[r²SCAN] NaCu3O2 (space group Ibam): V/N = 13 Å³ per atom
[r²SCAN] Ti2Ni2Pt2ZnAl (space group P-4m2): V/N = 14 Å³ per atom
[r²SCAN+U+rVV10] Tl2SrFeCl6 (space group P21/c): V/N = 28 Å³ per atom
[r²SCAN] ScMgRh4 (space group F-43m): V/N = 16 Å³ per atom